DFT results

* Ga7NP2As4 (#1), neutral Ga-site vacancy (V_Ga) (site 5 of 7), 28-atom supercell, referenced to the pure elements: MACE-MPA-0 (machine-learned potential) defect formation enthalpy ΔH_f 2.83 eV
* In4NP3 (Pmm2), neutral N-on-P antisite (site 2 of 2), 32-atom cell, from the pure elements: N12 (remark: doubtful: it includes the strain energy of another functional's geometry) defect formation enthalpy ΔH_f 1.74 eV
* BaCaMn2O5 (#123), neutral antisite Ca on the Mn sublattice (Ca_Mn), 36-atom supercell, referenced to the pure elements: DFT-HSE06 (remark: not the ground state; doubtful: it includes the strain energy of another functional's geometry) defect formation enthalpy ΔH_f -0.38 eV
* Ca4Ir (#221), neutral Ir-site vacancy (V_Ir), Ca-rich environment, 40 atoms per supercell: DFT-r2SCAN (remark: doubtful) defect formation enthalpy ΔH_f -0.46 eV
* WSSe (Pnma), neutral S vacancy, 24-atom cell, from the pure elements: r2SCAN+D3(BJ) defect formation enthalpy ΔH_f 3.74 eV
* Sn2PtS2Se4 (#156), neutral Se-site vacancy (V_Se) (site 3 of 4), 63-atom supercell, referenced to the pure elements: r2SCAN+rVV10 defect formation enthalpy ΔH_f 2.44 eV
* La2MnRh3Sb4 (#115), neutral Sb-site vacancy (V_Sb) (site 3 of 3), 30-atom supercell, referenced to the pure elements: PET-OMat-S (machine-learned potential) defect formation enthalpy ΔH_f 2.63 eV
* Rh2CuSi (#123), neutral antisite Rh on the Cu sublattice (Rh_Cu), 32-atom supercell, referenced to the pure elements: SevenNet-l3i5 (machine-learned potential) defect formation enthalpy ΔH_f 1.34 eV
* NaScIn2Cl6 (R3), neutral In interstitial, 30-atom cell, from the pure elements: AM05 (remark: doubtful: it includes the strain energy of another functional's geometry) defect formation enthalpy ΔH_f 1.75 eV
* Rh4Cu5 (I4/mmm), neutral N interstitial, 27-atom cell, Rh-rich: PET-OMat-S (machine-learned potential) defect formation enthalpy ΔH_f 1.11 eV
* Sc4CN (P2/m), neutral C-on-N antisite, 24-atom cell, from the pure elements: SevenNet-l3i5 (machine-learned potential) defect formation enthalpy ΔH_f 2.56 eV
* In4AlP4Sb (#8), neutral In-site vacancy (V_In) (site 2 of 4), 30-atom supercell, referenced to the pure elements: PET-OMat-S (machine-learned potential) defect formation enthalpy ΔH_f 3.44 eV